Computed values

Within DD-PBE0 on HSE06 geometries, a S–Sr defect pair (S$_{O}$–Sr$_{Hf}$) in m-hafnium oxide (charge -1, spin 1/2, on the O site with 3 Hf at a mean 2.08 Å, about C1 symmetry, nucleus: Sr with 6 O at 2.27 to 2.47 Å and 1 S at 2.92 Å, part of the defect, 2.92 Å from the atom with the most spin) (remark: this charge is never the stable one; the isotropic part lacks core polarization) is found to have an isotropic ⁸⁷Sr hyperfine coupling constant of -4.92 MHz and an axial part (A∥ − A$_{iso}$)/2 of the ⁸⁷Sr hyperfine interaction of -2.17 MHz.